Simulation summary

Crystal  Method  Remark  Segregation energy from its most stable site in bulk Ru (negative if bound) [eV]
P diffusion along the (21-31) twin boundary in hcp Ru  GGA-PBEsol  the same calculation in r2SCAN missed its lab check  -2.02